crystal & symmetry & method & electronic DOS at the Fermi energy [per eV per atom] \\
\hline
Ni2Cu7Zn3 & I4/mmm & r2SCAN & 0.35 \\
TiPt5Be4 & P4/mmm & r2SCAN & 0.22 \\
Sn$_{2}$Zn$_{2}$Ni$_{3}$ & R3m, no. 160 & r2SCAN & 0.47 \\
Hf7P4 & C2/m & r2SCAN & 0.43 \\
AgZn3Al & Cm & r2SCAN & 0.25 \\
ZnIrRuTa & F$\bar{4}$3m, no. 216 & r2SCAN & 0.062 \\
Cu$_{3}$ZrHf & Cmcm, no. 63 & r2SCAN & 0.65 \\
TiAuZn & P-6m2 & r2SCAN & 0.58 \\
RhCoTiHf & F$\bar{4}$3m, no. 216 & r2SCAN & 0.64 \\
RhPt$_{3}$Te$_{8}$ & C2/m, no. 12 & r²SCAN+rVV10 & 0.18 \\
Re$_{2}$NaO$_{2}$Cl$_{6}$ & Immm, no. 71 & r²SCAN+rVV10 & 0.20 \\
ZrRhIn5 & P4/mmm & r2SCAN & 0.36 \\
Rh$_{5}$Mn$_{4}$Mg & P4/mmm, no. 123 & r2SCAN & 0.71 \\
Pd$_{5}$NiSc$_{2}$ & Pbam, no. 55 & r2SCAN & 0.52 \\
V$_{3}$HfC$_{2}$As$_{2}$ & P3m1, no. 156 & r2SCAN & 0.31 \\
HgCrCl3 & R-3 & r²SCAN+U+rVV10 & 0.16 \\